With hybrid DFT (HSE06), we obtain for CaCo2SiGe in I4mm a bulk modulus B0 of 112 GPa.
With DFT (PBEsol), we obtain for a film with its surfaces parallel to the (100) planes of Au3CuIn (around 8 Å in thickness, indices relative to the ordered structure's axes, outermost In exchanged for Ga) a work function of 4.75 eV.
Calculations on a TiVRuSn(110) slab in F-43m (film 11.1 angstroms in thickness) with vdW-DF-cx yield a work function of 4.04 eV.
Calculations on the neutral S self-interstitial in W3MoS6Se2 in P-6m2 (36-atom supercell) with r2SCAN+rVV10 yield a maximum host-atom displacement of 1.797 Å.
Calculations on a Pt3Cu4(100) slab in C2/m (film 5.2 angstroms in thickness) with DFT (PBEsol) yield a work function of 4.89 eV.
With DFT (r2SCAN), we obtain for the neutral Al self-interstitial in AgAl7 in P4/mmm (32-atom supercell) a maximum host-atom displacement of 2.214 Å.
With HISS, we obtain for Rb2AgAuH6 in I4/mmm a computed minimum vertical band gap of 3.552 eV and a hole conductivity effective mass (directional harmonic mean) of 0.469 m_e.
Calculations on a Sn atom occupying a Ti lattice site in Ti2Rh in I4/mmm (site fraction 1/18) with DFT (r2SCAN) yield a density of states N(E) averaged over approximately EF ± 0.4 eV of 0.619 states/eV per atom.